DFT results

At the DFT (r2SCAN) level, SnHgCu2SeS3 (Cm) shows a calculated band gap of 0.00 eV.

According to DFT (r2SCAN), CuBe2GaSe4 (I-4) has an electronic permittivity by r2SCAN of 6.89.

At the r²SCAN+U+rVV10 level, Cu3Si4O12H2 (P-1) shows a density of 3.69 g/cm³ and an energy above competing phases of 16 meV/atom.

At the DFT (r2SCAN) level, Re25Ca4 (I-43m) shows a bulk modulus of 280 GPa.

According to DFT (r2SCAN), MgAg2GeO4 (P2/m) has a calculated band gap of 1.21 eV.

According to DFT (r2SCAN), IrCo2Ge3As3 (Pc) (remark: the magnetic order is undecided) has a largest atomic moment of 0.75 μB, a magnetisation of 0.00 T, a size of the spin polarisation at Fermi level of 0.00 % and a lead of parallel spins over the best other order of -1 meV per magnetic atom.

According to DFT (r2SCAN), a (2 0 1)-oriented Ni5Co2 surface (C2/c) (remark: on (201), nearest to Ni) has an energy of H2O's fragments side by side in r2SCAN of -1.06 eV.

According to DFT (r2SCAN), Be3WN4 (P-3m1) has a volume of 9.4 Å³/atom.

According to HSE06+D3, Al2MgSe4 (R-3m) has a calculated least direct gap of 2.26 eV, a calculated band gap with spin-orbit coupling of 2.12 eV, a density of 4.08 g/cm³ and an energy above competing phases of 43 meV/atom.

According to HSE06+D3, WS2 (P63/mmc) has a magnetic moment of 0.00 μB/atom.

According to r²SCAN+rVV10, LaAgCs2Cl6 (Fm-3m) has a volume of 32.2 Å³/atom.

At the DFT (r2SCAN) level, Rh2AcSi2 (P2_1/c) shows a density of 8.19 g/cm³, an energy above competing phases of -75 meV/atom, a cohesive energy of 5.82 eV/atom and a states at Fermi level of 0.34 per eV per atom.